DFT results

Calculations on a Zn atom (bonded to 4 O at 1.89 to 2.05 Å) (the lower in coupling of 2 such) in low-density a-InGaZnO4 model with ρ = 4.75 g·cm⁻³ (quenched structure 5, no defects) with r²SCAN (remark: such values missed their lab check; a learned potential made the glass) yield a ⁶⁷Zn quadrupole coupling constant (C_Q) of -23.4 MHz and an electric field gradient asymmetry parameter of 0.33. Calculations on a Zn atom (neighbours O at 1.97, 2.03 and 2.30 Å; H at 1.56 Å; nearest metal Zn at 2.70 Å; 1.56 Å from the defect) at interstitial H (charge -1; as H on metal; nearest metals Zn at 1.6 Å, Zn at 2.7 Å, Zn at 2.8 Å, Zn at 3.0 Å and Zn at 3.2 Å) in amorphous ternary oxide containing gallium and zinc in a mole ratio of 1 to 5 with LAK on r²SCAN geometries (remark: such values missed their lab check; a learned potential made the glass; usually not the lowest form at this charge; includes a lasting rearrangement of the glass) yield a ⁶⁷Zn quadrupole coupling constant (C_Q) of -34.2 MHz and an electric field gradient asymmetry parameter of 0.80. Calculations on a Zn atom (bonded to 4 O; 1.74 Å from the defect) at an O vacancy (charge +2; the missing O was bonded to 1 In, 1 Ga and 2 Zn; nearest metals Zn at 1.7 Å, Zn at 2.1 Å, Ga at 2.3 Å, In at 2.7 Å and Zn at 3.1 Å) in In-Ga-Zn oxide (amorphous, 1:1:4 metal atomic ratio) with r²SCAN (remark: such values missed their lab check; a learned potential made the glass) yield a ⁶⁷Zn quadrupole coupling constant (C_Q) of 17.5 MHz and an electric field gradient asymmetry parameter of 0.89. Calculations on a Zn atom (bonded to 5 O; 3.50 Å from the defect) at an O vacancy holding one H (charge -1; as H on metal; the missing O was bonded to 2 In and 1 Ga; nearest metals In at 2.0 Å, In at 2.3 Å, Ga at 2.4 Å, Ga at 3.0 Å and Zn at 3.5 Å) in In-Ga-Zn oxide (amorphous, 3:1:2 metal atomic ratio) with HSE06 on r²SCAN geometries (remark: such values missed their lab check; a learned potential made the glass; metals trap two of the electrons, and in HSE06 such forms are almost never as stable as charge +1) yield a ⁶⁷Zn quadrupole coupling constant (C_Q) of 18.2 MHz. Calculations on a Zn atom (bonded to 4 O at 1.90 to 2.03 Å) in amorphous In-Ga-Zn oxide (In:Ga:Zn = 1:3:6) (defect-free, quenched sample 1) with r²SCAN (remark: such values missed their lab check; a learned potential made the glass) yield a ⁶⁷Zn quadrupole coupling constant (C_Q) of -12.5 MHz and an electric field gradient asymmetry parameter of 0.55. With LAK on r²SCAN geometries, we obtain for a Zn atom (bonded to 4 O; 3.92 Å from the defect) at interstitial H (charge -1; as H on metal; nearest metals Zn at 1.7 Å, Zn at 1.7 Å, Zn at 2.5 Å, Zn at 2.7 Å and Zn at 2.8 Å) in amorphous ternary oxide containing indium and zinc in a mole ratio of 1 to 3 (remark: such values missed their lab check; a learned potential made the glass; usually not the lowest form at this charge) a ⁶⁷Zn quadrupole coupling constant (C_Q) of 15.3 MHz. With HSE06 on r²SCAN geometries, we obtain for a Zn atom (bonded to 3 O; to 4 O without the defect; 1.82 Å from the defect) at an O vacancy (charge 0; the missing O was bonded to 3 In and 1 Zn; nearest metals In at 1.8 Å, Zn at 1.8 Å, In at 2.2 Å, In at 2.9 Å and Zn at 3.7 Å) in In-Ga-Zn oxide (amorphous, 1:1:2 metal atomic ratio) (remark: such values missed their lab check; a learned potential made the glass) a ⁶⁷Zn quadrupole coupling constant (C_Q) of -16.6 MHz. With r²SCAN, we obtain for a Zn atom (bonded to 4 O; 3.88 Å from the defect) at an O vacancy (charge +2; the missing O was bonded to 3 In and 2 Zn; nearest metals Zn at 2.2 Å, In at 2.4 Å, In at 2.4 Å, Zn at 2.4 Å and In at 2.6 Å) in amorphous In-Zn oxide (In:Zn = 1:2) (remark: such values missed their lab check; a learned potential made the glass) a ⁶⁷Zn quadrupole coupling constant (C_Q) of 23.5 MHz and an electric field gradient asymmetry parameter of 0.38.